[PBEsol+D3(BJ)] Al3N2Sb [P3m1] (remark: doubtful): density of states within about 0.4 eV of the Fermi level = 0.207 states/eV per atom
[DFT-r2SCAN] CsNaLiP [R3m] (remark: doubtful): hole mass (harmonic mean over directions) = 0.829 m_e
[DFT-PBEsol] LiNO2 [Imm2]: volume = 10.1 Å³/atom
[DFT-HSE06] LaInSeS [Pm], on the lattice of LaAlSeS: mean distance to the nearest neighbour = 2.698 Å, mean distance from the In site to its 3 nearest neighbours = 2.617 Å